## calcium palladium antimonide (Ca$_2$Pd$_3$Sb$_4$) (space group I4/mmm, No. 139)
DFT (r2SCAN) results
lattice parameter along the a axis: 4.495 angstrom
cell length c: 41.898 angstrom